Simulation summary

Q: What does PET-OMAD-S (machine-learned potential) give for SrSe3 (Pc) (remark: without LO-TO splitting)?
A: The highest phonon wavenumber at q = 0 (without LO–TO splitting) is 251 cm⁻¹.